First-principles data

volume diffusion of Ga in fcc Ir
functional: RPBE
remark: the same calculation in r2SCAN missed its lab check
migration energy of the substitutional gallium–iridium vacancy complex: 2.30 eV